First-principles data

- La3Mg3HfTaO12 in Fddd, No. 70: r2SCAN meta-GGA cell volume per atom 13.6 Å^3/atom
- Li5NiCu2Sn3(103) in I-4m2, No. 119: RPBE RPBE-calculated hydrogen adsorption energy ΔE_H* -0.26 eV